First-principles data

Within r2SCAN, orthorhombic Fe$_2$Cu$_2$Al$_3$ in Cmmm, #65 is found to have a Drude plasma energy ħΩ_p of 2.81 eV, a v$_F$,rms of 3.79 ×10⁵ m/s, a ρλ of 25.0 ×10⁻¹⁶ Ω m², an ω$_p$,min of 2.72 eV, a largest principal value of ω$_p$ of 2.98 eV and a best-axis ρλ of 21.9 ×10⁻¹⁶ Ω m². cubic ZnGaCr$_4$Se$_8$ in F-43m, #216 was studied in r2SCAN, where its Drude plasma energy ħΩ_p equals 1.74 eV, its v$_F$,rms equals 2.46 ×10⁵ m/s, its ρλ equals 46.5 ×10⁻¹⁶ Ω m² and its current spin polarization equals 21 %. orthorhombic Ti$_3$VPd in Ima2, #46 was studied in r2SCAN, where its Drude plasma energy ħΩ_p equals 1.72 eV, its v$_F$,rms equals 1.55 ×10⁵ m/s, its ρλ equals 28.7 ×10⁻¹⁶ Ω m², its ω$_p$,min equals 1.46 eV, its largest principal value of ω$_p$ equals 2.07 eV and its best-axis ρλ equals 20.3 ×10⁻¹⁶ Ω m². Within r2SCAN, orthorhombic HfTaGe in Pnma, #62 is found to have a Drude plasma energy ħΩ_p of 3.28 eV, a v$_F$,rms of 4.08 ×10⁵ m/s, a ρλ of 19.8 ×10⁻¹⁶ Ω m², an ω$_p$,min of 2.58 eV, a largest principal value of ω$_p$ of 4.01 eV and a best-axis ρλ of 13.2 ×10⁻¹⁶ Ω m². Within r2SCAN+rVV10, rhombohedral BaSrZnGa in R3m, #160 is found to have a Drude plasma energy ħΩ_p of 2.20 eV, a v$_F$,rms of 3.55 ×10⁵ m/s, a ρλ of 40.9 ×10⁻¹⁶ Ω m², an ω$_p$,min of 1.55 eV, a largest principal value of ω$_p$ of 2.45 eV and a best-axis ρλ of 33.9 ×10⁻¹⁶ Ω m². monoclinic Zr$_3$Ru$_2$Ga$_4$ in C2/m, #12 was studied in r2SCAN, where its Drude plasma energy ħΩ_p equals 2.96 eV, its v$_F$,rms equals 2.93 ×10⁵ m/s, its ρλ equals 18.6 ×10⁻¹⁶ Ω m², its ω$_p$,min equals 2.35 eV, its largest principal value of ω$_p$ equals 3.52 eV and its best-axis ρλ equals 13.7 ×10⁻¹⁶ Ω m². tetragonal La$_2$Pd$_4$Sn$_3$Bi in P-4m2, #115 was studied in r2SCAN, where its Drude plasma energy ħΩ_p equals 4.30 eV, its v$_F$,rms equals 5.46 ×10⁵ m/s, its ρλ equals 15.2 ×10⁻¹⁶ Ω m², its ω$_p$,min equals 2.89 eV, its largest principal value of ω$_p$ equals 4.85 eV and its best-axis ρλ equals 12.3 ×10⁻¹⁶ Ω m². Within r2SCAN, V2Ni4Pt3 in C2/m is found to have a Drude plasma energy ħΩ_p of 2.71 eV, a v$_F$,rms of 2.13 ×10⁵ m/s, a ρλ of 15.5 ×10⁻¹⁶ Ω m², an ω$_p$,min of 2.30 eV, a largest principal value of ω$_p$ of 3.33 eV and a best-axis ρλ of 11.1 ×10⁻¹⁶ Ω m².